r2SCAN meta-GGA run on As substituting for Si at the (131) twin boundary in C54 TiSi2, substituting for Si 0.5 Å from the boundary plane, one solute atom per 0.73 nm², with a the shortest axis and c the longest (remark: not checked against measurements) finished: E_seg relative to a substitutional site in bulk TiSi₂ (negative if bound) = 0.06 eV
r2SCAN meta-GGA run on Ti substituting for Si at the coincidence interface of C54 TiSi2(001) with bcc Ta(110), substituting for Si 2.6 Å from the interface plane, one antisite atom per 1.18 nm², matched at 6:15 surface cells, rotated by 10.7°, Ta strained by 1.6% and 0.2%, with a the shortest axis and c the longest (remark: not checked against measurements; an idealized interface, with no sites tried inside the Ta) finished: E_seg relative to a substitutional site in bulk TiSi₂ (negative if bound) = -2.01 eV
RPBE run on C substituting for Si at the coincidence interface of C54 TiSi2(001) with Si-terminated 3C-SiC(111), one solute atom per 0.59 nm², matched at 3:7 surface cells, rotated by 10.7°, SiC strained by 1.6% and 1%, with a the shortest axis and c the longest (remark: not checked against measurements; an idealized interface, with no sites tried inside the SiC; the solute relaxes over 1 Å off that site) finished: segregation energy at the most stable site, relative to a substitutional site in bulk TiSi₂ (negative = favorable segregation) = -2.34 eV
RPBE run on Si substituting for Ti at the metastable form of the coincidence interface of C54 TiSi2(001) with N-terminated wurtzite AlN(000-1), one antisite atom per 0.79 nm², matched at 4:9 surface cells, rotated by 0.1°, AlN strained by 2.5% and 1.9%, with a the shortest axis and c the longest (remark: not checked against measurements; an idealized interface, with no sites tried inside the AlN; the clean interface may be only metastable; the antisite atom relaxes over 1 Å off that site) finished: segregation energy at the most stable site, relative to a substitutional site in bulk TiSi₂ (negative = favorable segregation) = -3.16 eV
r2SCAN meta-GGA run on As substituting for Si at the coincidence interface of C54 TiSi2(001) with Ti-terminated TiN(111), substituting on the most open Si site, one solute atom per 1.38 nm², matched at 7:19 surface cells, rotated by 4.2°, TiN strained by -3.1% and -3.6%, with a the shortest axis and c the longest (remark: not checked against measurements; an idealized interface, with no sites tried inside the TiN; may not be fully relaxed; the host has moments that may be an artifact; the interface was relaxed in a higher electronic state) finished: E_seg relative to a substitutional site in bulk TiSi₂ (negative if bound) = -0.18 eV
r2SCAN+rVV10 run on As substituting for Si at the coincidence interface of C54 TiSi2(001) with two sheets of graphene, one solute atom per 0.59 nm², matched at 1:4 surface cells, rotated by 0.1°, graphene strained by -2.8% and -3.4%, with a the shortest axis and c the longest (remark: not checked against measurements; an idealized interface, with no sites tried inside the graphene) finished: segregation energy at the most stable site, relative to a substitutional site in bulk TiSi₂ (negative = favorable segregation) = -0.90 eV
RPBE run on Cl on an interfacial Si site (coherent interface, C54 TiSi₂(001) / O-terminated α-quartz SiO₂(0001)), one solute atom per 0.59 nm², matched at 1:1 surface cells, rotated by 0.1°, SiO2 strained by -2.9% and -3.4%, with a the shortest axis and c the longest (remark: not checked against measurements; an idealized interface, with no sites tried inside the SiO2) finished: segregation energy at the most stable site, relative to a substitutional site in bulk TiSi₂ (negative = favorable segregation) = -2.08 eV